formula  space group  theory  result  expt.
BiTe3Y4  Pm-3m  GGA-PBEsol  density 6.87 g/cm³; energy above competing phases 18 meV/atom; states at Fermi level 0.49 per eV per atom  -
Al2O5Si  Cmc21  r²SCAN  density 2.60 g/cm³; energy above competing phases 70 meV/atom; cohesive energy 6.39 eV/atom  Al2O5Si (β): density 3.25 g/cm³
BIr3Sc  Pm-3m  revTPSS  density 15.23 g/cm³; states at Fermi level 0.42 per eV per atom  -
FMg2N2V  P63/mmc  r²SCAN  density 4.14 g/cm³; energy above competing phases 161 meV/atom; cohesive energy 4.73 eV/atom  -
TiBeSi  Pnma  r²SCAN  density 3.84 g/cm³; energy above competing phases -37 meV/atom; cohesive energy 4.97 eV/atom; states at Fermi level 0.28 per eV per atom  -
Al6Cu3Lu2Zn8  R-3m  r²SCAN  density 7.06 g/cm³; energy above competing phases 17 meV/atom; cohesive energy 3.11 eV/atom; states at Fermi level 0.17 per eV per atom  -
NaCl-type NTh  -  r²SCAN  density 11.83 g/cm³; energy above competing phases -94 meV/atom; cohesive energy 7.09 eV/atom; states at Fermi level 0.51 per eV per atom  density 11.9 g/cm³, cohesive energy 1426 kJ/mol (heats of formation)
BaMgTaN3  C2/c  r²SCAN  density 7.27 g/cm³; cohesive energy 5.65 eV/atom  -
B8ScV3  P6/mmm  r²SCAN  density 4.77 g/cm³; energy above competing phases 0 meV/atom; cohesive energy 6.46 eV/atom; states at Fermi level 0.29 per eV per atom  -
CuScTe2  P3m1  r²SCAN  density 5.82 g/cm³; energy above competing phases 32 meV/atom; cohesive energy 4.01 eV/atom  -
Na4Pd2O  I4/mmm  r²SCAN  density 4.73 g/cm³; energy above competing phases 76 meV/atom; cohesive energy 2.78 eV/atom; states at Fermi level 0.18 per eV per atom  -
AsInPt5  P4/mmm  r²SCAN  density 16.84 g/cm³; energy above competing phases -9 meV/atom; cohesive energy 5.21 eV/atom; states at Fermi level 0.14 per eV per atom  -
Y4C3  I-43d  r2SCAN+rVV10  density 5.38 g/cm³; energy above competing phases 41 meV/atom; cohesive energy 6.20 eV/atom  -
HfO8PbV2  P-1  r2SCAN+U  density 7.11 g/cm³  -
NiO3Sn  R3c  r2SCAN+U  density 6.79 g/cm³; energy above competing phases 22 meV/atom  -
N3Re4V  P63/mmc  r²SCAN  density 16.14 g/cm³; cohesive energy 6.54 eV/atom; states at Fermi level 0.28 per eV per atom  -
Cl2InLi  I4/mcm  HSE06+D3  density 3.70 g/cm³; energy above competing phases 40 meV/atom  -
AsK2Te3Tl  P213  r2SCAN+rVV10  density 4.88 g/cm³; energy above competing phases 13 meV/atom; cohesive energy 2.76 eV/atom  -
HfO8Pt6  Fm-3m  r²SCAN  density 11.22 g/cm³; energy above competing phases 134 meV/atom; cohesive energy 5.24 eV/atom  -
pyrochlore Dy2O7Ti2  -  r²SCAN  density 6.89 g/cm³; energy above competing phases 13 meV/atom  density 6870 kg/m³
HgKSb  P63/mmc  r2SCAN+rVV10  density 5.99 g/cm³; energy above competing phases -53 meV/atom; cohesive energy 1.93 eV/atom; states at Fermi level 0.03 per eV per atom  -
AsLiO5Pt  C2/c  r²SCAN  density 6.72 g/cm³; energy above competing phases 42 meV/atom; cohesive energy 4.31 eV/atom  -
Ge3TeSe2  P3m1  r2SCAN+rVV10  density 5.74 g/cm³; energy above competing phases 56 meV/atom; cohesive energy 3.47 eV/atom  -
cubic BaMoO3  -  r²SCAN  density 7.01 g/cm³; energy above competing phases -24 meV/atom; cohesive energy 5.88 eV/atom; states at Fermi level 0.31 per eV per atom  density 7.079 g/cm³ (perovskite type, X-ray cell volume)